Simulation summary

ordered HgGaS0.5Se1.5 (space group #156) by PBE+D3(BJ) => formation energy per atom -0.2 eV atom⁻¹
ordered BaHf0.5Zr0.5As2 (space group #99) by PBEsol => formation energy per atom -1.0 eV atom⁻¹
Nb2TiN3 (space group #164) by PBEsol => formation energy per atom -1.4 eV atom⁻¹
GaS (space group P63/mmc) by vdW-DF-cx => formation energy per atom -0.6 eV atom⁻¹; vs expt.: GaS (hexagonal, P63/mmc): formation enthalpy = -209.2 kJ/mol (298 K)
ordered Zr0.5Hf0.5Se2 (space group #123) by PBE => formation energy per atom -1.0 eV atom⁻¹
Ag2PtSn (space group F-43m) by optB88-vdW (remark: doubtful: it includes the strain energy of another functional's geometry) => formation energy per atom -0.1 eV atom⁻¹
ordered Zr0.75Ti0.25N (space group #139) by LDA (remark: doubtful: it includes the strain energy of another functional's geometry) => formation energy per atom -2.1 eV atom⁻¹
AgCu2Ti (space group F-43m) by SevenNet-0 (machine-learned potential) => formation energy per atom 0.0 eV atom⁻¹
Li2Cu2MoS4 (space group I-42m) by PET-OMat-S (machine-learned potential) => formation energy per atom -0.6 eV atom⁻¹
PtCrO2 (space group #12) by PBEsol => formation energy per atom -1.4 eV atom⁻¹
Ga3Al5N8 (space group P3m1), P3m1 order with 25% unlike pairs by PBEsol => formation energy per atom -1.2 eV atom⁻¹
ZnSiPAs (space group R3m) by PBE => formation energy per atom -0.1 eV atom⁻¹
HfZrNb2Se8 (space group P2/m) by MACE-MPA-0 (machine-learned potential) => formation energy per atom -0.7 eV atom⁻¹
Zn3Pb3STe5 (space group #156) by LDA (remark: doubtful: it includes the strain energy of another functional's geometry) => formation energy per atom -0.2 eV atom⁻¹
ordered PtNiGe0.5Si1.5 (space group #6) by PBEsol => formation energy per atom -0.6 eV atom⁻¹
TaVO5 (space group Pm) by r2SCAN (remark: doubtful: it includes the strain energy of another functional's geometry) => formation energy per atom -2.7 eV atom⁻¹
InGa3Sb4 (space group Amm2) by PBEsol => formation energy per atom -0.1 eV atom⁻¹
Y2InN3 (space group C2/c) by rev-vdW-DF2 (remark: doubtful: it includes the strain energy of another functional's geometry) => formation energy per atom -1.3 eV atom⁻¹
ordered Si0.5Ge0.5 (space group #160) by rSCAN (remark: doubtful: it includes the strain energy of another functional's geometry) => formation energy per atom 0.0 eV atom⁻¹
WK2Cl6 (space group #225) by PBEsol (remark: doubtful: it includes the strain energy of another functional's geometry) => formation energy per atom -1.4 eV atom⁻¹; vs expt.: formation enthalpy = -1380 kJ/mol, or -1.589 eV/atom (single crystal, 298 K)
Co4MoNb (space group #216) by PBE (remark: doubtful: it includes the strain energy of another functional's geometry) => formation energy per atom 0.0 eV atom⁻¹
MoNi6Si6 (space group #191) by PBE => formation energy per atom -0.5 eV atom⁻¹
ordered Sn0.5Ge0.25Si0.25O2 (space group #6) by MACE-MPA-0 (machine-learned potential) => formation energy per atom -2.0 eV atom⁻¹
ordered Mg0.5Cd0.5Te (space group #31) by PBE => formation energy per atom -0.7 eV atom⁻¹